At the G0W0 from r2SCAN level, Y2SiCl2 (R-3m) shows an onset energy of fast electron-initiated impact ionization (G0W0) of 3.47 eV, a theoretical G0W0 band gap used for the impact ionization rates of 0.49 eV, a fast impact ionisation onset E_onset for holes (G₀W₀) of 1.9 eV and a one-shot GW lifetime of electrons 15 eV above the bottom of the conduction band of 0.46 fs.

At the HSE06 level, SrSeO4 (P21/c) shows a theoretical band gap Eg of 5.97 eV.

According to r2SCANh, MgZnSnO4 (Imma) has a theoretical minimum direct energy gap of 3.78 eV, a theoretical Eg^SOC of 3.78 eV, a mass per unit volume of 5.69 g/cm³ and a formation energy with respect to competing phases of -9 meV/atom.

At the an independent-particle absorption spectrum (r2SCAN, shifted to HSE06's gap) level, Sr2CdP2 (Cmc21) shows a theoretical energy of the absorption threshold above the fundamental gap of 0.22 eV.

At the HSE06+D3 level, Pb2Bi2Te4S (P-3m1) shows a volume of 30.8 Å³/atom.

According to r²SCAN, NbMnSi (P-62m) has a mass per unit volume of 6.78 g/cm³, a formation energy with respect to competing phases of 11 meV/atom, an E_coh of 5.38 eV/atom and a DOS(EF) of 0.56 per eV per atom.

According to a photodiode's simulation (drift-diffusion, with HSE06's gap and AMSET on r2SCAN's bands), Sr3Ga2N4 (Pnna) (remark: for evenly absorbed light, since the calculation absorbs none) has a bandwidth (BW) as a photodiode of 1.60 GHz and a saturation photocurrent density of 1370.7 A/cm².

According to HSE06, CdGaAlS4 (I-4) has a theoretical band gap Eg of 3.54 eV.

According to isotropic Eliashberg theory in r2SCAN, Ti6ON (P-31c) has an isotropic Eliashberg Tc of 2.6 K.

At the Boltzmann equation in r2SCAN level, wurtzite-stannite Cu2ZnSiS4 shows a r2SCAN BTE coherent share of κ_lat at room temperature of 2.07 %, a max-to-min anisotropy ratio of the phonon thermal conductivity at room temperature from r²SCAN BTE calculations of 1.30, a minimum over directions of the r2SCAN lattice thermal conductivity (LTC) at room temperature of 6.63 W/mK, an average phonon linewidth-to-frequency ratio at room temperature from the Boltzmann transport equation with r2SCAN of 2.32 % and an orientation-averaged phonon thermal conductivity at room temperature from r²SCAN Boltzmann transport calculations of 7.71 W/mK.

At the Slack's formula on r2SCAN+rVV10's elastic constants level, ZnIn2SnP4 (I-4) shows a κL (Slack, 300 K) of 6.45 W/mK.

At the HSE06 level, RbSrTaS4 (Pnma) shows a theoretical minimum direct energy gap of 3.22 eV.